First-principles data

PBE0-D3(BJ) gives the gas-phase reaction HfBr4 → HfBr3 + Br an interatomic distance from hafnium to the bromine atom of the leaving ligand in the reactant of 2.449 Å, a summed Wiberg-Mayer bond order to the departing ligand of 1.13, a relaxed bond force constant k_relaxed for the bond that dissociates of 223 N/m, a q_Bader(LG), reactant (LG = leaving group) of -0.57 e and a vertical bond dissociation energy, electronic energy only of 474 kJ/mol.